Calculated properties

| crystal | symmetry | case | functional | mean Fermi velocity [×10⁵ m/s] |
|---|---|---|---|---|
| SrIn4 | C2/m | r2SCAN structure, axes b < c < a | r2SCAN + spin-orbit coupling | 7.53 |
| intermetallic Zr$_5$InPb$_3$ | P6$_3$/mcm | geometry optimized at the r²SCAN level | DFT-PBEsol | 3.14 |